Compound	Case	Theory	Remark	Magnitude of the in-plane relative cation–anion displacement in the middle of the slab [angstrom]	out-of-plane cation–anion polar displacement magnitude δ_⊥ at the film center [angstrom]
a free-standing (110) film of 6 cation layers cut from tetragonal (P42/nmc) ZrO2	indexed on a 3.6 × 3.6 × 5.2 Å cell, with 1 × (3 O replaced by 2 N) on each face per 26 Å² cell	r²SCAN+rVV10	not checked against measurements; it may have no barrier to the lower form; only metastable	0.014	0.017
substrate-free HfO2 film 6 cation layers thick, cut parallel to the (100) plane of the antipolar Pbca crystal	O exchanged for NH on both surfaces at 1 per 26 Å² each, indexed to lattice parameters 10.0, 5.2 and 5.0 Å	r²SCAN+rVV10	not checked against measurements	0.057	0.000